{"formula": "bare W(110) versus amorphous Si3N4 with 4.3 NH2 and 4.3 NH per nm²", "case": "initial uptake of dichlorobis(cyclopentadienyl)hafnium after the inhibitor bis(dimethylamino)dimethylsilane (100 Pa; a full layer wherever it stays), precursor partial pressure 10 Pa", "xc": "transition-state theory on optB88-vdW//r2SCAN+rVV10 (no better than guessing on published processes)", "remark": "r2SCAN+rVV10 missed its lab check on sticking probabilities; first steps on ideal surfaces, not a film's selectivity; one patch of a glass that a learned potential made; the reference surface relaxed to a lower form; the slab has a lower form; this approach missed its lab check on selectivity; uptake on W(110) may be too high", "log10 of the uptake selectivity for W(110) over Si3N4 (ratio of rates) at 150 °C": -10.3, "log10 of the uptake selectivity for W(110) over Si3N4 (ratio of rates) at 250 °C": -8.7, "log10 of the uptake selectivity for W(110) over Si3N4 (ratio of rates) at 350 °C": -7.4}